formula & system & theory & remark & ¹¹⁵In quadrupole coupling C_Q (eQV_zz/h) [MHz] & quadrupolar asymmetry \\
\hline
amorphous In-Zn mixed oxide with a molar In-to-Zn ratio of 5:1 & In atom (bonded to 5 O; 3.28 Å from the defect) at interstitial H (charge -1; as H on metal; nearest metals In at 1.8 Å, In at 2.2 Å, In at 2.8 Å, In at 3.0 Å and In at 3.3 Å) & r²SCAN & such values missed their lab check, which had only other elements; a learned potential made the glass; the structure isn't a minimum in HSE06; usually not the lowest form at this charge & 212 & 0.35 \\
amorphous In-Ga mixed oxide with a molar In-to-Ga ratio of 2:1 & In atom (bonded to 5 O and 1 H; to 6 O without the defect; 2.12 Å from the defect) at an O vacancy holding one H (charge +1; as H on metal; the missing O was bonded to 2 In and 2 Ga; nearest metals In at 1.9 Å, Ga at 2.0 Å, In at 2.1 Å, Ga at 2.9 Å and Ga at 3.6 Å) & r²SCAN & such values missed their lab check, which had only other elements; a learned potential made the glass; includes a lasting rearrangement of the glass & 280 & 0.46 \\